Simulation summary

compound  symmetry  functional  result
LaAu2Ga3  C2/m  r2SCAN  interband contribution to ε2 at 0.5 eV 102; interband contribution to ε2 at 0.75 eV 55; interband contribution to ε2 at 1 eV 33; interband contribution to ε2 at 1.25 eV 25; interband contribution to ε2 at 1.5 eV 24; interband contribution to ε2 at 2 eV 19
orthorhombic RhF6  -  r2SCAN+rVV10  hole effective mass along c 25 m0; hole effective mass along b 27 m0; a-axis hole effective mass 34 m0
AgMn2Cl6  P-31m  r2SCAN+U  bandwidth of hyperbolic dispersion 0.00 eV; average interband dielectric loss factor ε″ over the 800–2500 nm band 3.5
Rb2PuSnSe4  P2/m  r2SCAN+rVV10  Pu-site μ_spin magnitude (incl. SOC) 4.18 μB
Sc2MgO  R3m  r2SCAN  average net Bader charge per Sc atom 1.12 e; average net Bader charge per Mg atom 0.16 e; average net Bader charge per O atom -1.61 e
MgCd5P2Cl6  P-3m1  r2SCAN+rVV10  Cd 4d PDOS per atom integrated over occupied states 10; occupied Cd 4d band center relative to the valence band maximum -7.28 eV; P 3p PDOS per atom integrated over occupied states 4.6; occupied P 3p band center relative to the valence band maximum -0.86 eV; Cl 3p PDOS per atom integrated over occupied states 5.7; occupied Cl 3p band center relative to the valence band maximum -2.64 eV
La2YSn  P4/mmm  r2SCAN  wavelength at the reflectance minimum 430 nm; dip reflectivity R_dip 43 %
CrPt7  Fm-3m  r2SCAN  N(EF) with SOC 1.42 per eV per atom; cohesive energy Ec including the spin-orbit interaction 5.10 eV atom⁻¹
TaAlGe  Fdd2  r2SCAN  Ge 4p PDOS per atom integrated over occupied states 2.8; occupied Ge 4p band centre relative to EF -3.50 eV
Ir5Zn2GeB2  P4/mbm  r2SCAN  L* value 75; CIELAB red-green coordinate a* 0.00; b* coordinate in CIELAB colour space 3; CIELAB chroma C* 3
Ti2RhCu  P4/mmm  r2SCAN  Vzz at the Cu nucleus 3.53 ×10²¹ V/m²; Cu quadrupolar asymmetry parameter ηQ 0.00; magnitude of the Cu quadrupole coupling constant 18.8 MHz; max. NQR freq. (Cu) 9.40 MHz
TaWAl6  P4/mmm  r2SCAN  average net Bader charge per Ta atom -1.34 e; average net Bader charge per W atom -3.73 e; average net Bader charge per Al atom 0.85 e
Pb3V4O3F19  Cc  r2SCAN+U  hole effective mass along [101] 9.1 m0
Rb2UO2S2  C2/m  r2SCAN+rVV10  conduction-band density-of-states effective mass 27 m0; effective density of states in the conduction band at room temperature 3.6e+21 per cm³; CB1–CB2 separation 0.00 eV; mh* 5.9 m0; effective hole mass for density of states calculations 12 m0; valence band effective density of states Nv at room temperature 1.1e+21 per cm³
ZrCrB2  Amm2  r2SCAN  Zr 4d PDOS per atom integrated over occupied states 3.0; occupied Zr 4d band centre relative to EF -2.90 eV; Cr 3d PDOS per atom integrated over occupied states 5.1; occupied Cr 3d band centre relative to EF -2.07 eV; B 2p PDOS per atom integrated over occupied states 2.5; occupied B 2p band centre relative to EF -4.40 eV
Ta14NbRu  Cmmm  r2SCAN  interband contribution to ε2 at 0.5 eV 115; interband contribution to ε2 at 0.75 eV 42; interband contribution to ε2 at 1 eV 20; interband contribution to ε2 at 1.25 eV 15; interband contribution to ε2 at 1.5 eV 17; interband contribution to ε2 at 2 eV 15